When Ta6FeAl2 (P-62m, hexagonal) is calculated with MACE-MPA-0 (machine-learned potential), the volume is 16.5 Å³ per atom.

We ran r2SCAN meta-GGA on HfAg (P4/nmm, tetragonal) (+2.25% shear strain between [100] and [001]) and found that its reflectance at 589 nm is 55.20 %, its refractive index at 589 nm is 3.825, its extinction coefficient at 589 nm is 3.297, its refractive index at 193 nm is 1.773 and its extinction coefficient at 193 nm is 1.783.

When SbNO2F6 (Cmmm) (at 2 GPa) is calculated with rMS-RPBEl, the theoretical smallest direct gap is 4.110 eV.

When MgCuZn4O6 (P3, trigonal) is calculated with SevenNet-l3i5 (machine-learned potential), the lowest optical phonon at the zone centre (negative if imaginary) is 80.87 cm⁻¹.

When Zn2SSe (P-4m2, tetragonal) is calculated with r2SCAN+D3(BJ) (remark: doubtful: it includes the strain energy of another functional's geometry), the energy of formation is -0.93 eV per atom.

When Sr2ZrPbO6 (R3, rhombohedral) is calculated with G0W0+BSE, the refractive index at 589 nm with excitons is 2.258.

We ran HISS on C10H6Ga2F4N4 (C2/m, monoclinic) and found that its mean electron mass is 2.98 electron masses.

When ScAl3N4 (Amm2, orthorhombic) (Amm2 order) is calculated with DFT (PBEsol), the volume is 11.4 Å³ per atom.